1. rock-salt BaS (space group Fm-3m), -1.5% biaxial strain in the (111) plane: RPBE me* 0.46 m0
2. KAg3Br4 (space group Pm-3m): DFT-LDA me* 0.19 m0
3. YLiTe2 (space group R-3m): GGA-PBEsol me* 0.36 m0
4. rock-salt NaBr (space group Fm-3m), -0.5% biaxial strain in the (110) plane: SCAN me* 0.33 m0